DFT results

According to r2SCAN+rVV10, Rb₃Tl₂AgBr₆ (space group C2/m, no. 12) has a mean Bader charge (Rb) of 0.83 e, a mean Bader charge (Tl) of 0.66 e, a mean Bader charge (Ag) of 0.55 e and a mean Bader charge (Br) of -0.73 e.